Crystal & Symmetry & System & Theory & Remark & Result \\
\hline
Ag$_{3}$Cu$_{4}$ & No. 139 & -1% isotropic strain within the (001) plane & DFT-PBEsol & - & density of electronic states g(E) within roughly 0.2 eV on either side of the Fermi level 0.292 states/eV per atom; E$_{strained}$ − E$_{unstrained}$ 0.410 meV/atom; mean in-plane stress σ$_{∥}$ (positive = tensile) -0.360 GPa \\
Zr$_{3}$Co$_{2}$Cu$_{3}$ & No. 189 & - & DFT (r2SCAN) & - & density of electronic states g(E) within roughly 0.2 eV on either side of the Fermi level 0.852 states/eV per atom \\
HfCoGe$_{2}$ & No. 129 & - & DFT-PBEsol & - & density of electronic states g(E) within roughly 0.2 eV on either side of the Fermi level 0.524 states/eV per atom; polycrystalline shear modulus in the Voigt-Reuss-Hill approximation 84.53 GPa; polycrystalline Young's modulus (Hill) 212.3 GPa; C$_{11}$ 235.5 GPa; C$_{12}$ 100.3 GPa; C$_{13}$ 108.9 GPa \\
Sr$_{2}$Mn$_{2}$CP$_{2}$ & No. 12 & - & DFT-PBEsol & doubtful: the average over energy may be far from the value at the Fermi level itself, and can even change the other way & density of electronic states g(E) within roughly 0.2 eV on either side of the Fermi level 0.637 states/eV per atom \\
In$_{3}$AlP$_{4}$ & No. 166 & +1.5% [0001] uniaxial strain & DFT-PBEsol & doubtful & density of electronic states g(E) within roughly 0.2 eV on either side of the Fermi level 0.478 states/eV per atom \\
Au$_{6}$InSb & No. 25 & +1.5% [100] uniaxial strain & DFT (r2SCAN) & doubtful: the k-mesh, or the interpolation on it, may be too coarse & density of electronic states g(E) within roughly 0.2 eV on either side of the Fermi level 0.284 states/eV per atom \\
NbAlN & No. 129 & - & DFT (r2SCAN) & - & density of electronic states g(E) within roughly 0.2 eV on either side of the Fermi level 0.367 states/eV per atom \\
CuInSn & No. 166 & - & hybrid DFT (HSE06) & - & density of electronic states g(E) within roughly 0.2 eV on either side of the Fermi level 0.365 states/eV per atom \\
Co$_{2}$PdFe$_{2}$ & No. 12 & - & DFT-PBEsol & - & density of electronic states g(E) within roughly 0.2 eV on either side of the Fermi level 0.879 states/eV per atom; spin polarization near the Fermi level -64.38 %; maximum atom-resolved spin moment 2.661 μB \\
Ir4Hg3Si & I4/mmm & - & optB88-vdW & - & density of electronic states g(E) within roughly 0.2 eV on either side of the Fermi level 0.689 states/eV per atom \\
Ni$_{3}$N (trinickel nitride) & No. 182 & -1% [11$\bar{2}$0] uniaxial strain & DFT-PBEsol & - & density of electronic states g(E) within roughly 0.2 eV on either side of the Fermi level 0.594 states/eV per atom; E$_{strained}$ − E$_{unstrained}$ 0.624 meV/atom; uniaxial normal stress (compression negative) -2.004 GPa \\
La$_{2}$CoN$_{3}$ & No. 71 & - & DFT (LDA) & - & density of electronic states g(E) within roughly 0.2 eV on either side of the Fermi level 0.722 states/eV per atom; spin polarization near the Fermi level -41.62 %; maximum atom-resolved spin moment 1.141 μB \\
1T-tungsten(IV) selenide & No. 164 & - & rev-vdW-DF2 & - & density of electronic states g(E) within roughly 0.2 eV on either side of the Fermi level 0.403 states/eV per atom; average Fermi velocity 4.052 10⁵ m/s \\
SrSnNb$_{2}$O$_{6}$ & No. 160 & external pressure of 4 GPa & TM & - & density of electronic states g(E) within roughly 0.2 eV on either side of the Fermi level 0.177 states/eV per atom \\
ScTiHfN & No. 164 & - & TPSS & - & density of electronic states g(E) within roughly 0.2 eV on either side of the Fermi level 0.752 states/eV per atom \\
MoOs$_{3}$ & No. 59 & (100) biaxial strain, ε$_{∥}$ = +1.5%, ε$_{⊥}$ = 0 & DFT (r2SCAN) & - & density of electronic states g(E) within roughly 0.2 eV on either side of the Fermi level 0.763 states/eV per atom; E$_{strained}$ − E$_{unstrained}$ 17.23 meV/atom; mean in-plane stress σ$_{∥}$ (positive = tensile) 12.26 GPa \\
TaCu$_{5}$ & No. 189 & +2% [0001] uniaxial strain & TM & - & density of electronic states g(E) within roughly 0.2 eV on either side of the Fermi level 0.408 states/eV per atom \\
NbO & Pm-3m & -1.5% uniaxial strain along [111] & DFT (r2SCAN) & - & density of electronic states g(E) within roughly 0.2 eV on either side of the Fermi level 0.334 states/eV per atom; E$_{strained}$ − E$_{unstrained}$ 2.890 meV/atom; uniaxial normal stress (compression negative) -4.787 GPa \\
SrAu$_{3}$Ga$_{2}$ & No. 191 & - & DFT-PBEsol & - & density of electronic states g(E) within roughly 0.2 eV on either side of the Fermi level 0.439 states/eV per atom; polycrystalline shear modulus in the Voigt-Reuss-Hill approximation 29.26 GPa; polycrystalline Young's modulus (Hill) 79.22 GPa; C$_{11}$ 112.8 GPa; C$_{12}$ 63.52 GPa; C$_{13}$ 79.90 GPa \\
Ag$_{7}$Zn$_{3}$ & No. 12 & - & hybrid DFT (HSE06) & - & density of electronic states g(E) within roughly 0.2 eV on either side of the Fermi level 0.217 states/eV per atom \\
CaYCo$_{2}$Ga & No. 44 & - & DFT (LDA) & - & density of electronic states g(E) within roughly 0.2 eV on either side of the Fermi level 0.814 states/eV per atom \\
HfTiZr$_{4}$Si$_{4}$ & No. 83 & -1% isotropic strain within the (001) plane & MGGAC & - & density of electronic states g(E) within roughly 0.2 eV on either side of the Fermi level 0.791 states/eV per atom \\
Ca$_{3}$Ag$_{2}$Ga & No. 123 & +2% isotropic strain within the (100) plane & HISS & - & density of electronic states g(E) within roughly 0.2 eV on either side of the Fermi level 0.523 states/eV per atom; E$_{strained}$ − E$_{unstrained}$ 4.535 meV/atom; mean in-plane stress σ$_{∥}$ (positive = tensile) 1.367 GPa \\
Y$_{6}$PdIn$_{2}$ & No. 189 & shear strain of +2.4% between the [1$\bar{1}$00] and [11$\bar{2}$0] directions & TASK & - & density of electronic states g(E) within roughly 0.2 eV on either side of the Fermi level 1.093 states/eV per atom \\
La$_{3}$Cu$_{2}$Zn$_{4}$ & No. 12 & shear strain of +2.4% between the [100] and [010] directions & DFT (r2SCAN) & - & density of electronic states g(E) within roughly 0.2 eV on either side of the Fermi level 0.800 states/eV per atom; E$_{strained}$ − E$_{unstrained}$ 0.696 meV/atom; tangential stress 0.419 GPa \\
ZrHf$_{3}$Si$_{3}$Ge & No. 6 & with the lattice vectors of ZrTi$_{3}$Si$_{3}$Ge & hybrid DFT (HSE06) & - & density of electronic states g(E) within roughly 0.2 eV on either side of the Fermi level 0.184 states/eV per atom \\
NpOSe & No. 129 & +1.6% [100] uniaxial strain & DFT-PBEsol & doubtful & density of electronic states g(E) within roughly 0.2 eV on either side of the Fermi level 2.019 states/eV per atom; spin polarization near the Fermi level 99.63 % \\
Zr$_{8}$OsRu & No. 2 & +1.6% [001] uniaxial strain, lateral dimensions fixed & DFT (r2SCAN) & - & density of electronic states g(E) within roughly 0.2 eV on either side of the Fermi level 1.089 states/eV per atom; E$_{strained}$ − E$_{unstrained}$ 3.656 meV/atom; uniaxial normal stress (compression negative) 3.155 GPa \\
Ga$_{4}$N$_{2}$PSb & No. 8 & - & r²SCAN+rVV10 & - & density of electronic states g(E) within roughly 0.2 eV on either side of the Fermi level 0.129 states/eV per atom \\
Zn$_{3}$PdGa$_{2}$Al$_{3}$ & No. 189 & - & DFT (LDA) & doubtful & density of electronic states g(E) within roughly 0.2 eV on either side of the Fermi level 0.342 states/eV per atom \\
Sn$_{2}$SiGe$_{2}$ & No. 160 & -1.2% isotropic strain within the (0001) plane & BLYP & - & density of electronic states g(E) within roughly 0.2 eV on either side of the Fermi level 0.088 states/eV per atom \\
Sc$_{2}$PSe & No. 59 & +1.5% isotropic strain within the (001) plane & HSE12 & - & density of electronic states g(E) within roughly 0.2 eV on either side of the Fermi level 0.250 states/eV per atom; E$_{strained}$ − E$_{unstrained}$ 5.680 meV/atom; mean in-plane stress σ$_{∥}$ (positive = tensile) 3.021 GPa \\